First-principles data

Q: What does TASK give for V_O defect in the interface region of a-SiO2 on a-InGaZnO4 (distance from interface 1 into the amorphous SiO2: 1.6 Å) (remark: one site in one model; a metastable level in HSE06; a nearby site is lower; a lower state of another sort isn't counted; the same calculation in HSE06 missed its lab check)?
A: The transition level above valence band of amorphous InGaZnO4 (+1/0) is 0.55 eV.

Q: What does DFT (r2SCAN) give for V_O with added Se near the a-Al2O3/a-InGaZnO4 interface (distance from interface 1 into the amorphous Al2O3: 0.6 Å) (remark: one site in one model; a metastable level in HSE06; the passivant doesn't stay bonded at the defect; includes a wider rearrangement of the stack; its depth differs with its charge; the same calculation in HSE06 missed its lab check)?
A: The transition level above valence band of amorphous InGaZnO4 (+4/+3) is 1.18 eV.